First-principles data

crystal  space group  case  functional  remark  theoretical VBM–CBM gap [eV]
PdHfSi  P-62m  -  HSE06 hybrid DFT  -  0.00
CoRu2Sc3  -  (110) film, roughly 9 Å in thickness, a {110} face of the cubic parent, outermost cobalt substituted with nickel  HSE06 hybrid DFT  -  0.00
Al5As2Sb3  R3m  (11-20) surface, 4.2 Å film  HISS  -  2.46
Sn4Al2Sr3  C2/m  -  HSE06 hybrid DFT  -  0.00
K2HSBr(010) slab  P21/m  14.4 Å thin film  r2SCAN meta-GGA  -  3.71
AgAuScY  F-43m  -  HSE06 hybrid DFT  -  0.00
CuNaRbP  P21/m  -  HSE06 hybrid DFT  -  1.59
Pd3Mg2Sb  P-3m1  -  HSE06 hybrid DFT  -  0.00
Mg3SeTe2  Cc  (010) surface, 20.0 Å film  HSEsol  -  3.11
PtK2(111) slab  Fm-3m  8.6 Å thin film  GW (G0W0 from r2SCAN)  -  2.57
AgLa2Si(010) slab  P21/m  6.6 Å thin film  r2SCAN meta-GGA  -  0.00
Ir8W(001) slab  I4/mmm  3.8 Å thin film  HSE06 hybrid DFT  -  0.00
Cd2RbCsP2  P-3m1  -  HISS  -  1.24
YMnFeGe2  -  (100) film, about 8 Å thick, with Re for the outermost Mn  HSE06 hybrid DFT  -  0.00
Sb3Se4  R-3m  sheet, 1L  DFT-LDA  -  0.00
GaMo3B3  Imm2  -  HSE06 hybrid DFT  -  0.00
CaNiSi2  -  (11-20) film, about 8 Å thick (on the ordered crystal's own axes), with La for the outermost Ca  HSE03+SOC  -  0.00
GeO  Pca21  sheet, 1 layer  HSE06 hybrid DFT  -  4.32
MoNb4  -  (110) film, roughly 10 Å in thickness, a {310} face of the cubic parent, outermost niobium substituted with nickel  HSEsol  -  0.00
CdGeN2  I-42d  (110) surface, 8.6 Å film  HSE06 hybrid DFT  -  1.95
Mo5W4(110) slab  I4/mmm  13.3 Å thin film  r2SCAN+SOC  -  0.00
Mn4NiAuN2  P-6m2  (11-20) surface, 4.2 Å film  DFT (PBEsol)  doubtful  0.00
Pt3PdS8  R-3m  -  PBEsol+DMFT  -  0.54
Mo2VTiN4(11-20) slab  P-6m2  4.2 Å thin film  HSE12  -  0.00